Simulation summary

H-saturated Si(100)-2×1 (two H per dimer, one on each Si), band of the bend of SiH bonded to three Si (8 modes per cell) at the reacting site before the step Si-H* + Mo(NtBu)2(NMe2)2 → Si-Mo(NtBu)2(NMe2)* + HNMe2, supercell cross-section 1.2 nm² / rev-vdW-DF2 / ω_harm (intensity-weighted mean): 593 1/cm
a-SiO2 terminated by OH at an areal density of 4.1 nm⁻², band of the C-C stretch of CH2 bonded to C and Si (mixed with the C-C stretch of CH3 bonded to C; rock of CH3 bonded to C; one mode per cell) at the reacting site after the step O-H* + O-Si(nPr)Cl2* → (O)2Si(nPr)Cl* + HCl (earlier: Si(nPr)Cl3 binds at O-H and loses Cl as HCl), supercell cross-section 1.5 nm² / GGA-PBEsol (remark: such values missed their lab check in r2SCAN+rVV10; one small patch, and a learned potential made the glass; the product may have lower forms) / ν̃_harm: 895 1/cm
a-InGaZnO4 terminated by OH at an areal density of 6.9 nm⁻², band of the Al-O stretch of O bonded to Al, In and Zn (mixed with the Zn-O stretch of O bonded to Al, In and Zn; the higher in wavenumber of 2 such; one mode per cell) at the reacting site after the step O-H* + O-AlCl2* → (O)2AlCl* + HCl (earlier: AlCl3 monomer binds at O-H and loses Cl as HCl), supercell cross-section 1.2 nm² / r2SCAN+rVV10 (remark: such values missed their lab check in r2SCAN+rVV10; one small patch, and a learned potential made the glass; other bonds also changed, which the equation doesn't show; the product may have lower forms) / ν̃_harm: 659 1/cm / ν̃_harm with H replaced by ²H: 661 1/cm
β-Si3N4(0001) surface terminated with 6.0 NH2 and 6.0 NH per nm², band of the rock of NH2 bonded to Hf and Si (mixed with the twist of NH2 bonded to Hf and Si; one mode per cell) at the reacting site before the step N-HfCl3* + N2H4 → N-HfCl2(NHNH2)* + HCl (earlier: HfCl4 binds at N-H and loses Cl as HCl), supercell cross-section 1.5 nm² / GGA-PBEsol (remark: such values missed their lab check in r2SCAN+rVV10; less sure, as it couples to atoms that were held) / ν̃_harm: 826 1/cm